Computed values

Calculations on the step (CH3)2NNH2* → N(CH3)2* + NH2* on the (0001) surface of ruthenium precovered with 1.9 (Cp) per nm² (1.59 nm² surface supercell) with rev-vdW-DF2 yield a breaking N–N bond length in the transition state of 1.86 Å, a ν‡ (magnitude of the imaginary frequency, fixed slab) of 397 cm⁻¹, a q_ads(TS), net Bader charge of -0.13 e and a ZPE difference between transition state and initial state of -0.09 eV.

With rev-vdW-DF2, we obtain for the reaction N2* → 2 N* on Si-precovered (15.6 nm⁻²), Si-terminated NbSi2(10-12) (1.53 nm² surface supercell) (remark: the layer has a lower arrangement that the search missed; the barrier may be far too high, as the path may not begin at the reactant's lowest pose; the layer is metastable) a breaking N–N bond length in the transition state of 2.00 Å, a ν‡ (magnitude of the imaginary frequency, fixed slab) of 465 cm⁻¹, a q_ads(TS), net Bader charge of -3.40 e and a ZPE difference between transition state and initial state of 0.01 eV.